Computed values

- Bi2FeS4 (Pnma): DFT (r2SCAN) shear modulus 21 GPa, modulus of elasticity 53 GPa